monoclinic V2NiP3 in C2/m, #12 by r²SCAN => average volume of vanadium atoms by Bader partitioning 9.3 Å3, average volume of nickel atoms by Bader partitioning 10.2 Å3, average volume of phosphorus atoms by Bader partitioning 17.0 Å3
orthorhombic Sc2CuZn3 in Pmm2, #25 by r²SCAN => average volume of scandium atoms by Bader partitioning 11.6 Å3, average volume of copper atoms by Bader partitioning 18.7 Å3, average volume of zinc atoms by Bader partitioning 19.3 Å3
orthorhombic C3H8MgN2O6 in P2_12_12_1, #19 by r²SCAN+rVV10 => average volume of nitrogen atoms by Bader partitioning 13.8 Å3, average volume of hydrogen atoms by Bader partitioning 4.3 Å3, average volume of magnesium atoms by Bader partitioning 4.6 Å3, average volume of carbon atoms by Bader partitioning 6.3 Å3, average volume of oxygen atoms by Bader partitioning 16.4 Å3
tetragonal Ag5Au4Zn4 in I4/m, #87 by r²SCAN => average volume of silver atoms by Bader partitioning 16.6 Å3, average volume of gold atoms by Bader partitioning 19.8 Å3, average volume of zinc atoms by Bader partitioning 12.4 Å3
tetragonal Sr5Ag2Sn in I4/mcm, #140 by r²SCAN => average volume of strontium atoms by Bader partitioning 25.6 Å3, average volume of silver atoms by Bader partitioning 45.8 Å3, average volume of tin atoms by Bader partitioning 69.6 Å3
rhombohedral BaSrAsBr in R3m, #160 by r²SCAN+rVV10 => average volume of barium atoms by Bader partitioning 29.8 Å3, average volume of strontium atoms by Bader partitioning 21.3 Å3, average volume of arsenic atoms by Bader partitioning 46.2 Å3, average volume of bromine atoms by Bader partitioning 43.7 Å3
monoclinic Y4NSe2S in P2/m, #10 by r²SCAN => average volume of yttrium atoms by Bader partitioning 15.3 Å3, average volume of nitrogen atoms by Bader partitioning 18.5 Å3, average volume of selenium atoms by Bader partitioning 30.6 Å3, average volume of sulfur atoms by Bader partitioning 25.9 Å3
monoclinic C10H24N2O4 in C2/m, #12 by r²SCAN+rVV10 => average volume of carbon atoms by Bader partitioning 8.1 Å3, average volume of hydrogen atoms by Bader partitioning 5.8 Å3, average volume of oxygen atoms by Bader partitioning 16.8 Å3, average volume of nitrogen atoms by Bader partitioning 12.7 Å3
MnIr3 in Cmmm by r²SCAN => average volume of manganese atoms by Bader partitioning 9.4 Å3, average volume of iridium atoms by Bader partitioning 15.5 Å3
rhombohedral CaSc3Pd8 in R3m, #160 by r²SCAN => average volume of calcium atoms by Bader partitioning 13.0 Å3, average volume of scandium atoms by Bader partitioning 12.3 Å3, average volume of palladium atoms by Bader partitioning 20.1 Å3
monoclinic C6H5O3N in P2_1/m, #11 by r²SCAN+rVV10 => average volume of carbon atoms by Bader partitioning 9.2 Å3, average volume of hydrogen atoms by Bader partitioning 5.1 Å3, average volume of oxygen atoms by Bader partitioning 16.5 Å3, average volume of nitrogen atoms by Bader partitioning 9.1 Å3
triclinic La3InCrS7 in P1, #1 by r²SCAN => average volume of lanthanum atoms by Bader partitioning 21.0 Å3, average volume of chromium atoms by Bader partitioning 11.2 Å3, average volume of indium atoms by Bader partitioning 17.4 Å3, average volume of sulfur atoms by Bader partitioning 27.8 Å3
monoclinic Tl3AlS3 in P2_1/c, #14 by r²SCAN+rVV10 => average volume of thallium atoms by Bader partitioning 29.7 Å3, average volume of aluminum atoms by Bader partitioning 5.1 Å3, average volume of sulfur atoms by Bader partitioning 30.7 Å3
Sr2PtAl7 in P-4m2 by r²SCAN => average volume of strontium atoms by Bader partitioning 19.1 Å3, average volume of platinum atoms by Bader partitioning 33.7 Å3, average volume of aluminum atoms by Bader partitioning 20.0 Å3
tetragonal RbAc5Te8 in I-4, #82 by r²SCAN+rVV10 => average volume of rubidium atoms by Bader partitioning 25.1 Å3, average volume of actinium atoms by Bader partitioning 26.9 Å3, average volume of tellurium atoms by Bader partitioning 43.2 Å3
rhombohedral Hf3Co8Zn in R3m, #160 by r²SCAN => average volume of hafnium atoms by Bader partitioning 13.3 Å3, average volume of cobalt atoms by Bader partitioning 13.1 Å3, average volume of zinc atoms by Bader partitioning 13.4 Å3